Calculated properties

Formula & Symmetry & Functional & σ/τ (undoped, best-conducting axis, 300 K) [×10¹⁸ per Ω m s] & σ/τ (undoped, best-conducting axis, 600 K) [×10¹⁸ per Ω m s] & σ/τ (undoped, best-conducting axis, 900 K) [×10¹⁸ per Ω m s] & Electrical conductivity divided by relaxation time (undoped, second-best conducting axis, 300 K) [×10¹⁸ per Ω m s] & Electrical conductivity divided by relaxation time (undoped, second-best conducting axis, 600 K) [×10¹⁸ per Ω m s] & Electrical conductivity divided by relaxation time (undoped, second-best conducting axis, 900 K) [×10¹⁸ per Ω m s] \\
\hline
AgCuZrTe$_3$ & C2/m & HSE06 + spin-orbit coupling & 0.00014 & 0.071 & 0.68 & 3.2e-05 & 0.016 & 0.16 \\